Calculations on a normal Ge–Ge bond close to the interface between a nitrided GeO2 film and a (001)-oriented Ge substrate (1.1 Å into the Ge from interface 2, at a site bonded to 3 Ge + 1 N) with HISS (remark: one site in one model; shallow levels aren't counted) yield a stable charge across the gap of Ge of 0.00 e.

Calculations on a Ge vacancy near the HfO2/Ge(001) interface (in Ge, 3.2 Å from interface 1 (upper Ge(001) face in contact with HfO2), site coordinated by 4 Ge) with r2SCAN (remark: one site in one model; shallow levels aren't counted; includes a wider rearrangement of the stack) yield a stable charge across the gap of Ge of 2 e.

With TASK, we obtain for a Si vacancy near the interface of pseudomorphic Ge on Si(001) (3.4 Å into the Si from interface 1, at a site bonded to 4 Si) (remark: one site in one model; shallow levels aren't counted) a stable charge across the gap of Ge of -2 e.